DFT results

## Bi1 In1 S5 Sr2 (No. 36), (0 1 0)-oriented surface
r2SCAN+rVV10 results
E<sub>vac</sub> − E<sub>VBM</sub>: 5.93 eV